Calculated properties

α-cristobalite SiO2(101) with 4.9 single silanols per nm², band of the Hf-O stretch of O bonded to Hf (one mode per cell) at the reacting site after the step O-HfCl3* + O → O-HfOCl2* + Cl (earlier: HfCl4 binds at O-H and loses Cl as HCl), 1.6 nm² cell / r2SCAN+rVV10 (remark: such values missed their lab check in r2SCAN+rVV10; the product may have lower forms) / harmonic wavenumber: 585 cm-1 / harmonic vibrational frequency upon H-to-D isotopic substitution: 587 cm-1
amorphous In-Ga-Zn-O (In:Ga:Zn = 1:1:2), In atom (bonded to 5 O; to 6 O without the defect; 2.41 Å from the defect) at an O vacancy (charge +2; the missing O was bonded to 4 In; nearest metals In at 2.3 Å, In at 2.4 Å, In at 2.4 Å, Zn at 2.8 Å and In at 3.3 Å) / r2SCAN meta-GGA (remark: such values missed their lab check, which had only other elements; a learned potential made the glass; includes a lasting rearrangement of the glass) / ¹¹⁵In C_Q: -212 MHz / asymmetry η_Q of the quadrupole coupling tensor: 0.65
clean GaAs(110), O atom (bonded to O, and to As of the surface) of intact adsorbed O3, surface concentration Γ = 0.74 nm⁻² / r2SCAN ΔSCF on r2SCAN+rVV10 geometries (remark: its lab check passed, but had no case like this; at best metastable, as a reacted form is lower; a bond of the surface opens; less sure, as electrons probably drifted into a level that the hole pulls down) / binding energy E_b of the oxygen 1s level with respect to the vacuum level of the surface without adsorbates (calibrated to one measured line): 537.08 eV
regular As-As bond with added Cl near the interface of Al2O3 on As-terminated In0.5Ga0.5As(001), interface 1 (Al2O3 on the upper As-terminated In0.5Ga0.5As(001) face), 1.2 Å into the In0.5Ga0.5As / HISS (remark: one site in one model; the passivant doesn't stay bonded at the defect; includes a wider rearrangement of the stack; the same calculation in HSE06 missed its lab check) / 0/-1 trap level above the In0.5Ga0.5As valence band edge: 0.28 eV
B-Nb2O5, Ru_i center / HSE06 hybrid DFT (remark: a lower state may be missing; this method missed its lab check on levels) / classical barrier for nonradiative electron capture in the +4 charge state: 0.53 eV
gaseous BMe2(dmp), name: (3-dimethylaminopropyl)dimethylborane / binary-encounter-Bethe (BEB) theory on G0W0 levels//ωB97X-D3(BJ) (remark: not checked against measurements) / σ_ion (total, electron impact, 10 eV): 0.136 Å² / σ_ion (total, electron impact, 12 eV): 0.914 Å² / σ_ion (total, electron impact, 15 eV): 3.62 Å² / σ_ion (total, electron impact, 20 eV): 9.48 Å² / σ_ion (total, electron impact, 30 eV): 18.1 Å² / σ_ion (total, electron impact, 50 eV): 24.8 Å²
Al(CH3)3* → Al(CH3)2* + CH3* on Cl-precovered, Al-terminated Al3Ta(110) (8.6 Cl/nm²), periodic surface cell of 1.4 square nanometres / RPBE//rev-vdW-DF2 (remark: the surface itself rearranges; the layer rearranges into a lower form than its reference; the layer has a lower arrangement that the search missed; counts from the reactant's rearranged layer; the top may be too high, as its layer is in a higher form than the reactant's; may include a further rebuilding of the surface; only an estimate, as no saddle converged; the reactant is unbound in this method, so this means little) / reaction barrier measured from the adsorbed reactant: 1.08 eV
bare GaN(10-10), ordered monolayer of the thiol C6HF5S (R-SH → RS* + H*, R = pentafluorophenyl, H* on a surface anion) / BEEF-vdW on rev-vdW-DF2 geometries (remark: not checked against measurements; a small difference, which magnifies errors) / grafting energy per additional molecule between grafting densities of 2.43 and 3.04 nm⁻² (negative = favourable): -2.3 eV / grafting energy per additional molecule between grafting densities of 3.04 and 4.06 nm⁻² (negative = favourable): -2.2 eV